Crystal	Space group	Functional	Remark	Highest-frequency Γ mode without LO–TO splitting [cm⁻¹]
Au4LaMg2Zn	R-3m	PBEsol	without LO-TO splitting	265
Ag3Ti4	I4/mmm	PBEsol	without LO-TO splitting	301
BaSrPt2Ga2	P-3m1	PET-OMAD-S (machine-learned potential)	without LO-TO splitting	201
NiPd2Sn4	R-3m	PBEsol	without LO-TO splitting	243
InN6Sc2Y3	C2/m	PBEsol	without LO-TO splitting	588
Mg2Se3TeZn2	Cm	PBEsol	without LO-TO splitting	298
CoHfNiZr	Amm2	PET-OMat-S (machine-learned potential)	without LO-TO splitting	210
Al2As2GaSb	Imm2	PET-OMat-S (machine-learned potential)	without LO-TO splitting	338
Co2FePt	I-4m2	PBEsol	without LO-TO splitting	249
Nb5W4Al	P4/mmm	PBEsol	without LO-TO splitting	326
Co2MnSe6	C2/m	rVV10	without LO-TO splitting	262
Pt4Ti	Imma	PET-OMat-S (machine-learned potential)	without LO-TO splitting	217
HfS4Sn	C2/c	rVV10	without LO-TO splitting	319
InSbO3	R3m	MACE-MPA-0 (machine-learned potential)	without LO-TO splitting	632
Co3Nb2Ru	P6_3/mmc	PET-OMat-S (machine-learned potential)	without LO-TO splitting	343
CuHfPdTi	P4mm	PET-OMat-S (machine-learned potential)	without LO-TO splitting	253
Ag2Cu3	P4/mmm	MEAM (force field)	without LO-TO splitting	226
BiLaTeY	R3m	PBEsol	without LO-TO splitting	156
Ra2AuO3	Immm	PBEsol	without LO-TO splitting	485
AuCaGaIn	Cmc2_1	PET-OMat-S (machine-learned potential)	without LO-TO splitting	179
Ca2O3Zn	Cmc2_1	rigid-ion Morse (force field)	without LO-TO splitting	605
LiVF4	Cmmm	WC	without LO-TO splitting	557
Br6SnZr	C2/m	MACE-MPA-0+D3(BJ) (machine-learned potential)	without LO-TO splitting	215
GeIrPd	P4/nmm	PBEsol	without LO-TO splitting	285